Al7Cu2Ca3 in No. 166, cell and coordinates from the r²SCAN meta-GGA
functional: GGA-PBEsol
product ρλ of resistivity and mean free path (constant mean free path, along a): 13.1 ×10⁻¹⁶ Ω m²
product ρλ of resistivity and mean free path (constant mean free path, along c): 23.6 ×10⁻¹⁶ Ω m²
product ρλ of resistivity and mean free path (constant mean free path, from the conductivity's mean over directions): 15.4 ×10⁻¹⁶ Ω m²

amorphous Si3N4 with 4.3 NH2 and 4.3 NH per nm², reaction N-H* + Hf(MeCp)2Me(OMe) → N-Hf(MeCp)2(OMe)* + CH4 (Hf(MeCp)2Me(OMe) = methoxo(methyl)bis(methylcyclopentadienyl)hafnium) at a full inhibitor layer of acetylacetone (enol) (bound by Hacac + NH2* → C5H7O2* + NH3; 3.4 per nm²), less one molecule per cell,, 1.16 nm² cell, gas at 10 Pa
functional: transition-state theory on HSE06-D3(BJ)//r²SCAN+rVV10
remark: not checked against measurements; an unconfirmed saddle; its edge-sharing tetrahedra may be unusually reactive; one patch of a glass that a learned potential made; the separated products may be too high; the slab has a lower form; with estimated vibrations
log10 of the net rate per site in s⁻¹, ignoring competing reactions (150 °C): -22.4
log10 of the net rate per site in s⁻¹, ignoring competing reactions (250 °C): -19.0
log10 of the net rate per site in s⁻¹, ignoring competing reactions (350 °C): -16.7